{"compound": "shorted capacitor of (0001)-oriented wurtzite-type GaN with (001)-oriented, SrO-terminated SrNbO3 electrodes", "system": "monodomain film of 8 cation layers, SrNbO3 in the cubic perovskite structure strained to match it, abrupt interfaces", "method": "r²SCAN+rVV10", "remark": "not checked against measurements", "bulk ⟨Δz⟩ (mean out-of-plane polar cation–anion offset) [Å]": 0.64}
{"compound": "KNbO3(001) thin-film capacitor (polar tetragonal P4mm phase) with Ir-terminated IrAl(001) electrodes at zero bias (short circuit)", "system": "16 cation planes thick, ending in NbO2 below and KO above, CsCl-type IrAl strained to fit the film, abrupt single-domain model, polarized toward the top interface", "method": "r²SCAN+rVV10", "remark": "not checked against measurements", "bulk ⟨Δz⟩ (mean out-of-plane polar cation–anion offset) [Å]": 0.14}
{"compound": "short-circuited Mo(110)/wurtzite Al0.67Sc0.33N(0001)/Mo(110) capacitor", "system": "8 cation planes thick, ordered alloy with zigzag chains of the rarer cation, bcc Mo strained to fit the film, single domain, with 1/3 F added for each outermost cation at its top interface, polarized away from the top interface", "method": "r²SCAN+rVV10", "remark": "not checked against measurements", "bulk ⟨Δz⟩ (mean out-of-plane polar cation–anion offset) [Å]": 0.50}
{"compound": "a shorted capacitor of polar (Pca21) ZrO2 (001) between N-ended HfN(111) electrodes", "system": "8 cation planes thick, rock-salt HfN strained to fit the film, abrupt single-domain model, polarization counted from cubic fluorite", "method": "r²SCAN+rVV10", "remark": "not checked against measurements", "bulk ⟨Δz⟩ (mean out-of-plane polar cation–anion offset) [Å]": 0.29}
{"compound": "a shorted capacitor of wurtzite ZnO (0001) between Hf(0001) electrodes", "system": "8 cation planes thick, hcp Hf strained to fit the film, single domain", "method": "r²SCAN+rVV10", "remark": "not checked against measurements", "bulk ⟨Δz⟩ (mean out-of-plane polar cation–anion offset) [Å]": 0.63}
{"compound": "a shorted capacitor of tetragonal (P4mm) PbZr0.5Ti0.5O3 (001) between Rh-ended RhAl(001) electrodes", "system": "16 cation planes thick, ending in (Zr,Ti)O2 below and PbO above, ordered alloy, CsCl-type RhAl strained to fit the film, abrupt single-domain model, polarized toward the top interface", "method": "r²SCAN+rVV10", "remark": "not checked against measurements", "bulk ⟨Δz⟩ (mean out-of-plane polar cation–anion offset) [Å]": 0.42}
{"compound": "VN/Al0.86Sc0.14N/VN stack in short circuit ((0001)-oriented wurtzite film, N-terminated (111) electrodes)", "system": "ferroelectric: 8 cation layers, single domain, ordering: zigzag minority-cation chains, electrodes: rock-salt VN strained to the ferroelectric, interfaces: abrupt", "method": "r²SCAN+rVV10", "remark": "not checked against measurements", "bulk ⟨Δz⟩ (mean out-of-plane polar cation–anion offset) [Å]": 0.56}
{"compound": "a shorted capacitor of wurtzite Zn0.67Mg0.33O (0001) between Al-ended RhAl(001) electrodes", "system": "8 cation planes thick, ordered alloy with zigzag chains of the rarer cation, CsCl-type RhAl strained to fit the film, single domain", "method": "r²SCAN+rVV10", "remark": "not checked against measurements", "bulk ⟨Δz⟩ (mean out-of-plane polar cation–anion offset) [Å]": 0.61}